Computed values

Crystal	Space group	System	Functional	Result
intermetallic Ta3NbIr5	#44	-	PBEsol+DMFT	long-time d-shell moment in the paramagnet (maximum over sites) 0.104 μ_B; largest instantaneous d-shell moment m_inst 1.698 μ_B; quasiparticle mass enhancement 1.018
Cr4SbSe8	#166	Te incorporated on the Se sublattice (Te_Se) (3-fold site), sublattice concentration 1/16	PBEsol+DMFT	long-time d-shell moment in the paramagnet (maximum over sites) 3.410 μ_B; largest instantaneous d-shell moment m_inst 3.622 μ_B
HfVS2Se2	-	Bi substituting for V in a sheet, 1 in 6	PBEsol+DMFT	long-time d-shell moment in the paramagnet (maximum over sites) 1.150 μ_B; largest instantaneous d-shell moment m_inst 1.988 μ_B
iron cobalt germanide Fe12CoGe3	#221	Si incorporated on the Ge sublattice (Si_Ge), sublattice concentration 1/6	PBEsol+DMFT	long-time d-shell moment in the paramagnet (maximum over sites) 2.253 μ_B; largest instantaneous d-shell moment m_inst 2.557 μ_B